When S-site Pt in free-standing 1T-HfS2 single layer is calculated with HSE06 (remark: a hybrid suits the metal reservoir poorly; a lower bound, as the guest's own compounds aren't counted; not checked against measurements), the formation energy when neutral (Hf-rich, with Pt from fcc Pt) is -0.43 eV and the formation energy when neutral (S-rich, with Pt from fcc Pt) is 2.23 eV.
We ran r2SCAN+rVV10 on a slab model of the monoclinic HfO2 (001) surface (P21/c, free-standing, 6 cation layers) (2×1 supercell, non-passivated, 1 Mg_Hf and 1 V_O in each 53 Å² cell, dopants placed in the outermost cation layer) (remark: not checked against measurements) and found that its solution energy (taking up rock-salt MgO and giving off monoclinic HfO2) is -0.083 eV per Mg and its change on doping in the vacuum-level step (face near the dopants minus far face) is -0.54 eV.
We ran r²SCAN on an O atom (bonded to 1 In, 2 Ga and 1 Zn at 1.86 to 2.33 Å) in amorphous indium gallium zinc oxide with an atomic ratio of In:Ga:Zn = 1:1:2 (no defects, quench #7) (remark: such values missed their lab check; a learned potential made the glass) and found that its quadrupole coupling C_Q of ¹⁷O is 3.14 MHz and its field-gradient asymmetry η is 0.64.
When the aqueous cleavage of the Si-C bond of Si(OH)2-CH2 in the ring Si(OH)2CH2(SiH2CH2) (a cluster model of SiC or SiCO) by water (microsolvated by 3 additional waters, in pure water, associative channel, not the lowest located) is calculated with LC-ωPBE-D3(BJ)/SMD//B3LYP-D4 (remark: this method missed its lab check), the Gibbs energy barrier at 25 °C (largest rise from the reactants or any minimum reached first) is 135.7 kJ/mol.
We ran LAK on r2SCAN geometries on a Zn atom (bonded to 4 O; 3.61 Å from the defect) at an O vacancy (charge 0; the missing O was bonded to 1 Ga and 2 Zn; nearest metals Ga at 1.5 Å, Zn at 1.5 Å, Zn at 2.2 Å, Zn at 3.2 Å and Zn at 3.6 Å) in a-GaZnO (Ga:Zn = 1:5) (remark: such values missed their lab check; a learned potential made the glass) and found that its quadrupole coupling C_Q of ⁶⁷Zn is -27.1 MHz.
When a Mg–Ga defect pair (Mg_Ga–Ga_As) in zinc blende GaAs (minimum-energy configuration at every charge state) is calculated with r²SCAN, the transition level above valence band (0/-1) is 0.14 eV, the pressure coefficient of the transition level's height above the valence band (0/-1) is -6 meV/GPa and the pressure coefficient of the transition level's depth below the conduction band (0/-1) is 117 meV/GPa.
When [Y(C6H4O2)2(H2O)4]⁻ dissolved in water (square antiprismatic, singlet, ligand bound by 4 phenolic O; ligand, in any protonation state: catecholate) is calculated with ωB97M-V/SMD//B3LYP-D4 with no outer waters, the lowest Wiberg bond order from Y to the ligand's phenolic O is 0.40, the highest Wiberg bond order from Y to the ligand's phenolic O is 0.49, the lowest Wiberg bond order from Y to water is 0.22 and the highest Wiberg bond order from Y to water is 0.27.
When N diffusion in bulk fcc Cu is calculated with r²SCAN (remark: this method missed its lab check), the migration barrier of the interstitial N is 1.08 eV.
We ran r²SCAN on Al at the Σ9 (114)[1-10] symmetric tilt grain boundary in bcc W (taking the place of tungsten atoms, 4.69 solute atoms per square nanometre) and found that its shortest Al-W distance is 2.59 Å, its Bader charge of the Al solute is 1.70 e and its expansion normal to the boundary, relative to the clean one is -0.25 Å.
We ran optB86b-vdW on r2SCAN geometries on Os diffusing by the vacancy mechanism in CuAl2 (space group I4/mcm) (replacing aluminum, with an aluminum-site vacancy as its partner) (remark: the same calculation in r2SCAN missed its lab check) and found that its activation energy of diffusion at a fixed vacancy concentration is 0.78 eV.
We ran rev-vdW-DF2 on Si3H8* + Cl* → SiH3SiH2SiH2* + HCl* on Mo3Si(110) (Si termination, precovered with 8.9 Cl per nm²) (1.35 nm² surface supercell) (remark: not checked against measurements; the layer rearranges into a higher form than its reference, and a lower one may exist; the surface itself rearranges; an adsorbed state may be short-lived) and found that its reaction energy (each species adsorbed separately) is 0.13 eV.
When the reaction Ru(PhEt)(chd)* + O* → Ru(cyclo[C(CH2CH2)CHCHCHCHCH])(chd)* + OH* on Ru(10-15) precovered with 5.9 O per nm² (1.69 nm² cell, PhEt: ethylbenzene, chd: 1,3-cyclohexadiene) is calculated with harmonic transition-state theory on optB88-vdW//rev-vdW-DF2 (remark: the same calculation in rev-vdW-DF2 missed its lab check on clean surfaces' barriers; a bond is so stretched that an adsorbate may be little more than its pieces; the layer rearranges into a higher form than its reference, and a lower one may exist; the barrier may be far too high, as the path may not begin at the reactant's lowest pose; the search may have missed a lower arrangement of the layer; may be too fast, as any rise to the separated fragments isn't counted), the log10 of the forward rate constant in s⁻¹ (200 °C, per site at unit coverages) is -12.1, the log10 of the forward rate constant in s⁻¹ (300 °C, per site at unit coverages) is -7.8 and the log10 of the forward rate constant in s⁻¹ (400 °C, per site at unit coverages) is -4.8.
When a Ga atom (bonded to 4 O; 2.35 Å from the defect) at an O vacancy holding two H (charge +2; as one H on metal and a hydroxyl; the missing O was bonded to 3 Ga; nearest metals Ga at 1.8 Å, Ga at 1.8 Å, Ga at 2.5 Å, Ga at 3.3 Å and Ga at 3.4 Å) in amorphous Ga-Zn oxide (Ga:Zn = 5:1) is calculated with r²SCAN (remark: such values missed their lab check; a learned potential made the glass), the quadrupole coupling C_Q of ⁷¹Ga is 19.4 MHz and the field-gradient asymmetry η is 0.49.
When ZrSi2 (space group Cmcm) (C49-type, c < a < b, uniaxial tensile stress along [100], other stress components zero) is calculated with r²SCAN (remark: not checked against measurements; in r2SCAN an instability sets in before the peak), the engineering tensile strain at the peak stress is 22.5 %.
We ran HSE06 on a Si–Mg defect pair (Si_C–Mg_Si) in 4H-SiC (space group P63mc) (4H polytype, charge +3, spin 1/2, on the quasi-cubic site of C and the quasi-cubic site of Si, about Cs symmetry, nucleus: Si with 4 C at 1.88 to 1.93 Å, 2.93 Å from the atom with the most spin) (remark: the isotropic part lacks core polarization) and found that its isotropic ²⁹Si hyperfine coupling a is -20.7 MHz and its axial ²⁹Si hyperfine coupling b (A∥ = a + 2b) is -1.87 MHz.
We ran ωB97M-V//ωB97X-D3(BJ) on the gas-phase dissociative ionization e⁻ + Cr(CO)4(NCMe) → Cr(CO)3(NCMe)⁺ (rearranged) + CO + 2 e⁻ (NCMe: acetonitrile) (remark: not checked against measurements; far from the other functionals; a ground state's spin is unsure) and found that its thermochemical threshold energy at 0 K is 6.69 eV.